Computed values

| Compound | Symmetry | Method | Result |
|---|---|---|---|
| rhombohedral Bi2MgSnO6 | R3, rhombohedral | r2SCAN | volume 13 Å³/atom |
| SrAg4As2 | P42/mnm | HSE06 | calculated band gap 0.0 eV |